First-principles data

Calculations on tetragonal Cd₂GeSe₄ in I4̄2m with hybrid DFT (HSE06) yield a heat of formation of -0.6 eV per atom.

With rVV10, we obtain for Te substituting for Se in 2H-NbSe2 in P63/mmc (1 in 16) (remark: doubtful: the cell isn't fully relaxed) a substitutional energy of 0.7 eV.

Calculations on cubic K₃CrH₆(1 1 0) in Fm3̄m (8.9 Å slab) with r2SCAN+rVV10 yield a magnetization M of 0.3 μB per atom.

With optB88-vdW, we obtain for tetragonal TiTaWAl(1 1 0) in P4mm (11.5 Å slab) a density of states within about 0.2 eV of the Fermi energy of 0.784 states/eV per atom.

With r2SCAN+D3(BJ)-ATM, we obtain for a 2D sheet of monoclinic Pd₂GeO₆ in C2/m (thickness of 3 layers) an ionization energy of 8.2 eV.

With hybrid DFT (HSE06), we obtain for an Au_Pd center in monoclinic SrPd₄Al₈ in C2/m (1 out of 8) a substitutional energy of 1.1 eV.

With r2SCAN+SOC, we obtain for RbTbCdTe3 in Cmcm (remark: not the ground state) a calculated largest energy gap near the Fermi level of 0.289 eV and a calculated E_gap (HOMO-LUMO) of 0.289 eV.

With r2SCAN+SOC, we obtain for monoclinic La₃Pt₄Ga₄ in C2/m a density of states within about 0.4 eV of the Fermi energy of 0.464 states/eV per atom.

With DFT (PBEsol), we obtain for a neutral V_Au center (4-fold site) in tetragonal Y₂PdAu₃Ga₄ in P4̄m2 (30-site supercell, all Δμ = 0 relative to the elemental phases) a formation energy of 0.8 eV.

With TM, we obtain for a neutral Liᵢ center in trigonal Hf₂TiV₂Se₁₀ in P3̄m1 (supercell of 45 atoms) a density of states within about 0.4 eV of the Fermi energy of 0.485 states/eV per atom, an electron spin polarization in an energy window around E_F of 55.80 %, a total magnetic moment per cell of 6.708 μ_B and a largest atomic spin magnetic moment of 1.370 μ_B.

With DFT (r2SCAN), we obtain for a neutral V_Li center in orthorhombic Li₂MgI₄ in Cmmm (supercell of 42 atoms) a mean outward NN displacement Δr around the defect of 0.055 Å and a maximum atomic displacement in the host lattice of 0.097 Å.

Calculations on rhombohedral ordered Cs₀.₈K₀.₂H(112̄0) in R3̄m (8.6 Å slab) with hybrid DFT (HSE06) yield an ionization energy of 3.6 eV.

With DFT (PBEsol), we obtain for tetragonal SnZrO₃ in P4mm a volume of 14 Å³ per atom.

With HISS, we obtain for orthorhombic NiSn₂ in Pnma a calculated E_gap of 0.0 eV.

With DFT (r2SCAN), we obtain for tetragonal NbW(1 0 0) in P4/nmm (11.3 Å slab) an E_surf of 2.8 J/m².

Calculations on the (101̄0) facet of trigonal Hf₂N (dihafnium nitride) in P3̄m1 (16.7 Å slab) with DFT (r2SCAN) yield a density of states within about 0.2 eV of the Fermi energy of 0.807 states/eV per atom.